When the etch step (*Si)2(*SiCl)SiCl + HCl(g) → (*Si)2SiCl2 + *SiHCl (HCl breaking the Si-Si dimer bond; doped with P; P in place of a subsurface Si, two bonds from the site) on chlorine-passivated Si(100)-2×1 surface with one chlorine atom on each dimer atom (lateral cell size: 1.18 nm²) is calculated with transition-state theory on HSE06-D3(BJ)//r²SCAN+rVV10 (remark: r2SCAN+rVV10 missed its lab check on barriers; a state is metallic, and so sensitive to the k-mesh; for very heavy doping, and the dopant's effect is uncertain by about 0.1 eV; its electronic state is in doubt), the log10 of the reaction rate per free site in s⁻¹ from the gas phase at 1 Torr and 25 °C is -26.1, the log10 of the reaction rate per free site in s⁻¹ from the gas phase at 1 Torr and 250 °C is -13.6, the log10 of the reaction rate per free site in s⁻¹ from the gas phase at 1 Torr and 600 °C is -6.9, the log base 10 of the per-second reaction rate constant of the adsorbed species at 25 °C is -20.4 and the log base 10 of the per-second reaction rate constant of the adsorbed species at 250 °C is -7.1.